Q: What does MACE-MPA-0 (machine-learned potential) give for WMoPt2 in Pmm2?
A: The Voigt–Reuss–Hill shear modulus is 135.9 GPa, the E_Hill is 355.7 GPa, the Poisson's ratio (Voigt–Reuss–Hill average) is 0.309, the longitudinal sound velocity v_l (polycrystalline) is 5.199 km/s, the transverse acoustic velocity v_T in polycrystalline form is 2.733 km/s and the elastic Debye temperature θ_D is 366.6 K.

Task: estimate the MACE-MPA-0 (machine-learned potential) result for La₂Ag in #123.
Answer: Voigt–Reuss–Hill shear modulus 17.96 GPa, E_Hill 46.52 GPa, C11 57.66 GPa, C12 27.07 GPa, C13 29.69 GPa and C33 51.98 GPa

Task: estimate the PET-MAD-S 1.6 (machine-learned potential) result for Ga₃MgBa in #119.
Answer: Voigt–Reuss–Hill shear modulus 33.40 GPa, E_Hill 79.69 GPa, C11 82.01 GPa, C12 22.60 GPa, C13 27.20 GPa and C33 71.46 GPa

Q: What does MACE-MPA-0+D3(BJ) (machine-learned potential) give for LaGeNO₂ in #74?
A: The Voigt–Reuss–Hill shear modulus is 85.14 GPa, the E_Hill is 217.8 GPa, the Poisson's ratio (Voigt–Reuss–Hill average) is 0.279, the longitudinal sound velocity v_l (polycrystalline) is 6.188 km/s, the transverse acoustic velocity v_T in polycrystalline form is 3.425 km/s and the elastic Debye temperature θ_D is 499.2 K.

Q: What does DFT-HSE06 give for Hg₂Ca₃P₄ in #12?
A: The Voigt–Reuss–Hill shear modulus is 24.78 GPa, the E_Hill is 65.05 GPa, the Poisson's ratio (Voigt–Reuss–Hill average) is 0.313, the longitudinal sound velocity v_l (polycrystalline) is 4.124 km/s, the transverse acoustic velocity v_T in polycrystalline form is 2.153 km/s and the elastic Debye temperature θ_D is 254.9 K.

Task: estimate the PET-OMat-S (machine-learned potential) result for PbCoF₆ in #148.
Answer: Voigt–Reuss–Hill shear modulus 18.64 GPa, E_Hill 41.27 GPa, C11 36.80 GPa, C12 -7.76 GPa, C13 18.59 GPa and C33 56.47 GPa

Task: estimate the SevenNet-l3i5 (machine-learned potential) result for Hg₄ZnMgSe₄Te₂ in #8.
Answer: Voigt–Reuss–Hill shear modulus 12.34 GPa, E_Hill 33.45 GPa, highest Γ-point phonon frequency of the simulation cell 245.0 cm⁻¹, alloy formation enthalpy from the P31m parent compounds MgZn₅Se₄Te₂ and MgHg₅Se₄Te₂ -0.179 meV/atom, Poisson's ratio (Voigt–Reuss–Hill average) 0.356 and longitudinal sound velocity v_l (polycrystalline) 2.905 km/s

Q: What does DFT-PBEsol give for MgHg3Te4 in I-42m?
A: The Voigt–Reuss–Hill shear modulus is 13.12 GPa, the E_Hill is 35.50 GPa, the C11 is 50.21 GPa, the C12 is 35.15 GPa, the C13 is 34.94 GPa and the C33 is 50.52 GPa.